DFT results

DFT (r2SCAN) predicts that Ca2NF in R-3m has a volume of 15.4 Å³/atom. DFT (r2SCAN) gives Pb4CdSTe4 in R-3m (at 8 GPa) a lowest optical phonon at the zone centre (negative if imaginary) of 40.33 cm⁻¹. PBEsol+D3(BJ) gives AgBC4P4 in P-43m (remark: doubtful) a hole mass (harmonic mean over directions) of 2.320 m_e. DFT (r2SCAN) gives Cs6OTe2 in P-3m1 a mean electron mass of 0.38 m_e. DFT-PBEsol gives GaH4InK2 in Amm2 (remark: doubtful: two programs disagree under PBEsol) a volume of 19.3 Å³/atom. r2SCAN+D4+SOC gives AsBi3Se2Te4 in Cm an energy of formation of -0.19 eV/atom. DFT (r2SCAN) gives CdCs2S2 in Ibam (+0.8% equibiaxial strain in (010)) a lattice constant a of 7.489 Å, a lattice constant b of 13.95 Å, a lattice constant c of 6.820 Å, a density of 4.122 g/cm³, a mean distance to the nearest neighbour of 2.972 Å and a shortest distance from Cs to its first shell of neighbours of 3.545 Å. MACE-MPA-0 (machine-learned potential) gives FeNbV in Imma (remark: without LO-TO splitting) a top optical phonon of 253 cm-1. AM05 gives Ba2MgB2O6 in R-3m a calculated band gap of 4.87 eV. DFT (r2SCAN) gives HfIn3Y2 in P4/mmm a resistivity from phonons at 300 K (in the basal plane) of 26.13 μΩ cm, a resistivity from phonons at 300 K (along c) of 57.09 μΩ cm, an electron-phonon coupling constant λ of 0.391 and an electrons' mean free path at 300 K of 5.809 nm. DD-RSH-CAM predicts that O4SnTi in Cmmm has a calculated band gap of 4.42 eV. vdW-DF-C09 predicts that I6Mg2Zn in C2/m has a volume of 32.7 Å³/atom.